[HSE06+D3] TeAsBr (P63mc): computed Eg = 1.54 eV
[rSCAN] Ca2MgAl2Se6 (P1) (remark: doubtful: it includes the strain energy of another functional's geometry): enthalpy of mixing ΔH_mix from the R3 end members Mg3Al2Se6 and Ca3Al2Se6 = 25.83 meV per atom